First-principles data

ZrTiSi2 (zirconium titanium silicide) (P21/m) by r2SCAN -> near-Fermi-level density of states (DOS, window half-width ≈ 0.4 eV) 0.318 states/eV per atom